First-principles data

Task: estimate the r²SCAN result for (001) cleavage through a layer of substitutional Sb on Si sites in molybdenum disilicide (I4/mmm, No. 139) (C11b, Sb areal density 2.44 atoms/nm², i.e. 1 per 4 primitive cells of the cleavage plane, no net charge, cleavage between layers separated by 1.33 Å, symmetric Si termination) (remark: not checked against measurements).
Answer: change in the rigid work of separation per Sb atom (from the pure crystal's) -2.11 eV, peak traction (in rigid separation) 31.3 GPa and relative change in the peak traction (from the pure crystal's) -11.4 %